First-principles data

Crystal; System; Theory; Remark; Result
amorphous InGaZnO4 (cooled at 3 K/ps); "O atom (neighbours Ga at 1.90 Å (which has 3 O), Zn at 1.97 Å (4 O), In at 2.14 Å (5 O); 1.94 Å from the defect) at an O vacancy holding one H (charge -1; as H on metal; the missing O was bonded to 3 Ga; nearest metals Ga at 1.9 Å, Ga at 2.4 Å, Ga at 2.5 Å, Ga at 2.7 Å and Zn at 3.4 Å)"; LAK ΔSCF on r2SCAN geometries; "not checked against measurements; a learned potential made the glass; it may ionize in a larger cell; metals trap two of the electrons, and in HSE06 such forms are almost never as stable as charge +1; without the cell's charged background, about 0.2 eV higher per unit of positive charge"; core-level O 1s binding-energy shift (relative to its element's mean in the defect-free film) -0.86 eV
amorphous SiO2 surface at a coverage of 4.1 Si-CH3 groups per nm²; "N atom (in a molecule with no bond to the surface; bonded to 2 H and C) of intact adsorbed aniline, 0.69 nm⁻² coverage"; HSE06 ΔSCF on r2SCAN+rVV10 geometries; "its lab check passed, but had no case like this; one small patch, and a learned potential made the glass"; core-level N 1s binding energy (from the vacuum level of the adsorbate-free surface, calibrated to one measured line) 403.63 eV